DFT results

We ran RPBE on Ti at the Σ5 symmetric tilt GB in bcc Mo with boundary plane (310) and tilt axis [001] (solute coverage of 1.27 nm⁻²) (remark: the same calculation in r2SCAN missed its lab check; the solute's site lies off the boundary plane) and found that its segregation energy from its most stable site in bulk Mo (negative if bound) (most stable site) is 0.12 eV.